optB88-vdW on rev-vdW-DF2 geometries gives an ordered monolayer of the silanetriol C2H8O3Si (O-H* + R-Si(OH)3 → O-Si(OH)2R* + H2O, R = ethyl) on 4H-SiC(0001), with one OH on each top Si atom (remark: not checked against measurements; on the hexagonally stacked one of this polytype's two terraces; the silanes aren't cross-linked; a small difference, which magnifies errors) a grafting energy per additional molecule between grafting densities of 3.49 and 4.07 nm⁻² (negative = favourable) of 0.3 eV and a grafting energy per additional molecule between grafting densities of 4.07 and 4.88 nm⁻² (negative = favourable) of 2.4 eV.

rev-vdW-DF2 gives the band of the Si-O stretch of OH bonded to Si (mixed with the bend of OH bonded to Si; motion of the slab's own bonds; one mode per cell) at the reacting site after the step H2O(g) → OH* + H* (at two bonded surface atoms (bare Si and bare Si)) on (110)-oriented silicon with hydrogen surface termination outside the reaction site (cell covering 1.3 square nanometres) (remark: not checked against measurements; the product may have lower forms) an infrared intensity per cell for polarization perpendicular to the surface of 39 km/mol.

ωB97M-V//ωB97X-D3(BJ) predicts that the gas-phase protolysis W(NH2)2Cl4 + NH3 → W(NH2)3Cl3 + HCl (remark: this method missed its lab check on activation energies) has a ΔH_TS (298 K, singlet, step 2 of 2, vs. separated reactants) of 8.1 kJ mol⁻¹.

r2SCAN on HSE06 geometries gives a vacancy of Si in ZrSiO4 [I41/amd] (charge 0, spin 1, about C1 symmetry, nucleus: Zr with 8 O at 1.97 to 2.37 Å, 4.27 Å from the atom with the most spin) (remark: a lower, rearranged state exists; the state is in doubt; the isotropic part is numerically unsure by about 3 MHz; the isotropic part lacks core polarization; in a test radical the isotropic part was over 25% off the all-electron value) a ⁹¹Zr isotropic hyperfine coupling constant of -4.42 MHz.

r2SCAN+rVV10 gives one N atom on free-standing graphene with a C6-ring vacancy (remark: not checked against measurements; roughly relaxed, and needn't be a minimum or a saddle) a total energy referenced to the isolated atom, held at the widest channel's constriction of -0.63 eV.

r2SCAN ΔSCF predicts that an O atom (of a hydroxyl; neighbours Ga at 1.88 Å (which has 4 O), Ga at 1.91 Å (5 O); H at 0.997 Å; 1.0 Å from the defect) at interstitial H (charge +1; as a hydroxyl; nearest metals Ga at 2.5 Å, Ga at 2.6 Å, Ga at 2.6 Å, Ga at 2.7 Å and Ga at 3.3 Å) in amorphous Ga-Zn-O with Ga:Zn = 5:1 (remark: a learned potential made the glass; includes a lasting rearrangement of the glass; without the cell's charged background, about 0.2 eV higher per unit of positive charge) has a ΔE_B(O 1s) with respect to the pristine-film O average of 1.03 eV.

HSE predicts that a vacant N site close to the coherent, pseudomorphic Al0.5Ga0.5N/GaN(0001) interface (1.6 Å into the GaN from interface 1 (Ga-face (0001) GaN against Al0.5Ga0.5N), site bonded to 4 Ga) (remark: one site in one model; a metastable level; this method missed its lab check) has an E_t − E_v (+2/+1), Al0.5Ga0.5N of 0.79 eV and an E_c − E(+2/+1), Al0.5Ga0.5N of 3.36 eV.

r²SCAN predicts that an O atom (bonded to 2 In and 2 Ga; 3.90 Å from the defect) at an O vacancy holding one H (charge -1; as H on metal; the missing O was bonded to 1 In and 2 Ga; nearest metals In at 1.7 Å, Ga at 1.9 Å, Ga at 2.4 Å, In at 3.2 Å and Ga at 3.4 Å) in amorphous In-Ga-O with In:Ga = 2:1 (remark: such values missed their lab check; a learned potential made the glass; it may ionize in a larger cell; metals trap two of the electrons, and in HSE06 such forms are almost never as stable as charge +1) has a ¹⁷O QCC (C_Q) of 3.81 MHz and a quadrupolar asymmetry parameter η_Q of 0.46.

r2SCAN on r2SCAN+rVV10 geometries predicts that a surface Al atom (bonded to 3 N, and to C of the adsorbate; 1.7 Å below the adsorbate-free surface's top heavy atom; Al-N 1.88 Å, Al-adsorbate C 2.13 Å) beside intact adsorbed GaMe3 on AlN(0001) with 0.75 F per top-layer Al atom (surface coverage 1.00 nm⁻²) (remark: the slab has an unscreened polarization field; at best metastable, as a reacted form is lower; a bond of the surface opens) has a Bader effective charge of aluminum in the ground state of 2.40 e and an atoms-in-molecules (AIM) charge on Al with the core vacancy present and its charge counted of 2.63 e.

optB88-vdW//rev-vdW-DF2 predicts that N2H4* → NH2NH* + H* on Mo(110) precovered with 1.7 C6H6/nm² (1.75 nm² of surface per periodic cell) (remark: the same calculation in rev-vdW-DF2 missed its lab check on clean surfaces' barriers; any barrier to entering the layer is left out) has an E_TS relative to the gas-phase reactant of -0.83 eV.

r2SCAN+rVV10 predicts that a free-standing (0001) film of 7 cation layers cut from wurtzite (P63mc) GaN (2×2 cell, with 3 × (OH⁻ added on the positive face and H⁺ added on the negative face), doped with 1 Sc for Ga per 35 Å² cell, dopants in the outermost cation layer at the polarization's negative face) (remark: not checked against measurements; sensitive to the arrangement of H; the k-mesh can miss a band edge) has an ionisation energy of the positively polarised face of 5.12 eV, an ionization potential of the negatively polarized surface of 4.22 eV, an electron affinity (EA) on the face with positive polarisation charge of 2.90 eV, an electron affinity of the negative polar surface of 2.00 eV and a calculated band gap E_g (counting any surface states) of 2.22 eV.

r2SCAN+rVV10 predicts that the etch step (*O)3SiCl + Cl2(g) → (*O)2SiCl2 + *OCl (Cl2 breaking the Si-O back bond) on α-cristobalite SiO2(101) slab terminated with Cl at an areal density of 4.9 nm⁻² (computational cell spanning 1.63 nm² in the surface plane) (remark: charges from the smooth valence density) has a total Bader charge of the gas-derived atoms at the transition state of -0.41 e and a sum of the Bader charges of the atoms from the gas phase (products adsorbed) of -0.53 e.